{"compound": "GeNb3C3Sn", "space_group": "R3m, rhombohedral", "method": "PET-OMAD-S (machine-learned potential)", "bulk modulus [GPa]": 147}
{"compound": "NbSe3S8", "space_group": "C2", "method": "HSE06+D3(BJ)", "calculated band gap [eV]": 0.00}
{"compound": "Mn2CoGa", "space_group": "F-43m, cubic", "system": "ε_biax = +3.6% in the (001) plane, all other strains zero", "method": "r²SCAN", "lowest optical phonon at the zone centre (negative if imaginary) [cm⁻¹]": 133.3}
{"compound": "IrAlF6", "space_group": "R-3, rhombohedral", "method": "HISS", "mean electron effective mass [m_e]": 2.28}
{"compound": "Y8Si5C", "space_group": "I-4, tetragonal", "method": "MS-PBEl", "density of states within about 0.4 eV of the Fermi level [states/eV per atom]": 0.351}
{"compound": "ZnSc2Hf", "space_group": "P4/mmm", "method": "HSE", "density of states within about 0.2 eV of the Fermi level [states/eV per atom]": 0.640, "mean Fermi velocity [10⁵ m/s]": 3.051}
{"compound": "stannite Cu2ZnSiTe4", "space_group": "I-42m", "measured": "band gap 1.47 eV (stannite, 300 K, direct)", "method": "HSE", "calculated smallest direct gap [eV]": 1.159}
{"compound": "HfRh2Zn", "space_group": "Fm-3m, cubic", "method": "GGA-PBEsol", "volume [Å³/atom]": 14.9}
{"compound": "RbIn2TlSe4", "space_group": "P-6m2", "method": "GGA-PBEsol", "hole mass (harmonic mean over directions) [m_e]": 0.687, "shear modulus (Hill average) [GPa]": 20.05, "Young's modulus (Hill average) [GPa]": 51.99, "elastic constant C11 [GPa]": 70.22, "elastic constant C12 [GPa]": 32.40}
{"compound": "CuAlSeS", "space_group": "Pm", "method": "r²SCAN+D4", "static dielectric constant": 6.2}
{"compound": "NbMo2C", "space_group": "Cmcm, orthorhombic", "method": "GGA-PBEsol", "formation energy [eV/atom]": -0.09}
{"compound": "La6SbAs3Se2", "space_group": "C2, monoclinic", "method": "GGA-PBEsol", "lowest optical phonon at the zone centre (negative if imaginary) [cm⁻¹]": 78.80}